[rVV10+SOC] Co3MnSc2 (No. 164), lattice parameters set to Sc2MnRh3 values: electronic density of states near the Fermi level (within about 0.2 eV) = 0.630 states/eV per atom, maximum local spin moment = 3.198 μ_B, largest orbital moment magnitude on any atom = 0.045 μ_B
[vdW-DF2] Co4IrNi3 (No. 10): electronic density of states near the Fermi level (within about 0.2 eV) = 1.134 states/eV per atom, spin polarization near the Fermi level = -55.78 %, maximum local spin moment = 1.740 μ_B
[r2SCAN+rVV10] AgCuSe6 (No. 12), (100) biaxial strain, ε = -2%: electronic density of states near the Fermi level (within about 0.2 eV) = 0.348 states/eV per atom, total energy per atom referenced to zero strain = 3.318 meV atom⁻¹, average in-plane stress (tensile positive) = -1.032 GPa
[optB88-vdW] IrOs2 (No. 12): electronic density of states near the Fermi level (within about 0.2 eV) = 0.787 states/eV per atom
[r2SCAN] HfPt3Zn2 (No. 123), lattice parameters set to VPt3Zn2 values: electronic density of states near the Fermi level (within about 0.2 eV) = 0.361 states/eV per atom
[PBEsol] AuPd3Y2 (No. 99) (remark: doubtful): electronic density of states near the Fermi level (within about 0.2 eV) = 0.434 states/eV per atom
[PBEsol] Ca4CdSn2 (No. 166), P = 6 GPa: electronic density of states near the Fermi level (within about 0.2 eV) = 0.289 states/eV per atom
[r2SCAN] ordered GaTe0.5S0.5 (No. 123), P = 2 GPa: electronic density of states near the Fermi level (within about 0.2 eV) = 0.319 states/eV per atom, mean Fermi speed = 9.409 10⁵ m/s
[N12] FeSn4 (No. 124), +1.5% equibiaxial strain in (001), other strain components zero (remark: doubtful): electronic density of states near the Fermi level (within about 0.2 eV) = 0.468 states/eV per atom
[rMS-RPBEl] FeLuZn4 (No. 216): electronic density of states near the Fermi level (within about 0.2 eV) = 0.271 states/eV per atom, spin polarization near the Fermi level = -74.27 %, maximum local spin moment = 1.838 μ_B
[PBEsol] Sn3Ge2Si3 (P3m1), at 3 GPa: electronic density of states near the Fermi level (within about 0.2 eV) = 0.186 states/eV per atom
[HISS] PdSc5Sn4 (No. 123): electronic density of states near the Fermi level (within about 0.2 eV) = 0.667 states/eV per atom
[HSE06] BaPd2As2 (C2/m), at 3 GPa (remark: doubtful): electronic density of states near the Fermi level (within about 0.2 eV) = 0.339 states/eV per atom
[r2SCAN] AsSc4Se4 (No. 12), lattice parameters set to Sc4AsTe4 values: electronic density of states near the Fermi level (within about 0.2 eV) = 0.409 states/eV per atom, Voigt–Reuss–Hill shear modulus = 27.91 GPa, Hill Young's modulus E_H = 61.34 GPa, Hill-averaged Poisson ratio = 0.099, longitudinal sound speed in the polycrystalline material = 3.977 km/s, speed of sound (shear waves, polycrystal) = 2.654 km/s
[HSE06] TiV2N (P4/nmm), on the lattice of ZrV2N: electronic density of states near the Fermi level (within about 0.2 eV) = 0.625 states/eV per atom
[HISS] Al2C2Cr3Nb (No. 156), (0001) biaxial strain, ε = -3% (remark: doubtful: the average over energy may be far from the value at the Fermi level itself, and can even change the other way): electronic density of states near the Fermi level (within about 0.2 eV) = 0.254 states/eV per atom
[rSCAN] C3SiSn (No. 160): electronic density of states near the Fermi level (within about 0.2 eV) = 0.125 states/eV per atom
[optB88-vdW] L12 TiPt3 (Pm-3m), +1% uniaxial strain along [001], other dimensions held (remark: doubtful): electronic density of states near the Fermi level (within about 0.2 eV) = 0.547 states/eV per atom, mean Fermi speed = 2.178 10⁵ m/s
[v2-sregTM] V2GaB (P63/mmc), on the lattice of V2GaC: electronic density of states near the Fermi level (within about 0.2 eV) = 0.325 states/eV per atom
[PBEsol] Cr3FeAl4 (P4/mmm) (remark: not the ground state): electronic density of states near the Fermi level (within about 0.2 eV) = 0.794 states/eV per atom, spin polarization near the Fermi level = -34.57 %, maximum local spin moment = 2.431 μ_B
[HSE06] Ag2Al4CuNi (No. 156): electronic density of states near the Fermi level (within about 0.2 eV) = 0.157 states/eV per atom
[r2SCAN+rVV10] BMnPb (No. 11): electronic density of states near the Fermi level (within about 0.2 eV) = 0.398 states/eV per atom, spin polarization near the Fermi level = -4.72 %, maximum local spin moment = 3.698 μ_B
[PBEsol] IrSi2 (No. 12), lattice parameters set to IrGe2 values: electronic density of states near the Fermi level (within about 0.2 eV) = 0.335 states/eV per atom
[TM] ordered In0.25Ga0.75P0.25Sb0.75 (No. 25): electronic density of states near the Fermi level (within about 0.2 eV) = 0.023 states/eV per atom